SrCaPbTiO6 (I-4, No. 82) | SCAN (remark: doubtful: it includes the strain energy of another functional's geometry) | energy of mixing from Sr2PbTiO6 and Ca2PbTiO6 in the I4/m structure 0.224 meV/atom